Calculated properties

InTeI (space group P21/c, no. 14), atomically thin sheet, 1 layer thick
functional: r²SCAN+D3(BJ)
average nearest-neighbor distance: 2.753 Å
distance between the outermost atomic planes: 4.955 Å
length of lattice vector a: 7.800 Å
b lattice parameter: 8.344 Å

BaSi (space group Cmcm), (100) surface, 10.1 Å film
functional: DFT-PBE
average nearest-neighbor distance: 2.895 Å
slab thickness between the outermost nuclei: 7.825 Å
shortest interatomic distance: 2.443 Å

MnNiTe2 (space group R-3m, no. 166), (11-20) facet, d_slab = 3.8 Å
functional: DFT-PBEsol
remark: doubtful
average nearest-neighbor distance: 2.492 Å
slab thickness between the outermost nuclei: 2.575 Å
shortest interatomic distance: 2.465 Å

WTa (space group Cmmm, no. 65), (100) facet, d_slab = 12.8 Å
functional: DFT-PBEsol
average nearest-neighbor distance: 2.704 Å
slab thickness between the outermost nuclei: 11.10 Å
shortest interatomic distance: 2.624 Å

TiVO4 (space group Cmmm, no. 65), (010) facet, d_slab = 6.5 Å
functional: DFT-PBEsol
average nearest-neighbor distance: 1.836 Å
slab thickness between the outermost nuclei: 5.854 Å
shortest interatomic distance: 1.767 Å

WSeS (space group C2/m, no. 12), atomically thin sheet, N = 3 layers
functional: PBE+D3(BJ)
average nearest-neighbor distance: 2.448 Å
distance between the outermost atomic planes: 16.06 Å
average interlayer spacing: 6.294 Å

RuCuAl2 (space group P4/mmm, no. 123), (110) facet, d_slab = 6.4 Å
functional: DFT-PBEsol
average nearest-neighbor distance: 2.548 Å
slab thickness between the outermost nuclei: 4.357 Å
shortest interatomic distance: 2.507 Å

Al4BiAs2Sb (space group R3m, no. 160), (11-20) facet, d_slab = 6.4 Å
functional: DFT-PBE
average nearest-neighbor distance: 2.536 Å
slab thickness between the outermost nuclei: 5.166 Å
shortest interatomic distance: 2.447 Å

cuprite-type Ag2O, (111) facet, d_slab = 10.9 Å
functional: DFT-PBEsol
average nearest-neighbor distance: 2.040 Å
slab thickness between the outermost nuclei: 9.484 Å
shortest interatomic distance: 2.012 Å

NaCl-type LuBi, (001) facet, d_slab = 15.3 Å
functional: DFT-r2SCAN
average nearest-neighbor distance: 3.059 Å
slab thickness between the outermost nuclei: 12.73 Å
shortest interatomic distance: 2.995 Å

SnGeSe4 (space group C2/m), sheet, 3 layers
functional: PBE+D3(BJ)
average nearest-neighbor distance: 2.612 Å
distance between the outermost atomic planes: 15.04 Å
average interlayer spacing: 5.951 Å

Ge2SSe (space group Pmc21), sheet, 4 layers
functional: rev-vdW-DF2
average nearest-neighbor distance: 2.487 Å
distance between the outermost atomic planes: 18.78 Å
average interlayer spacing: 5.387 Å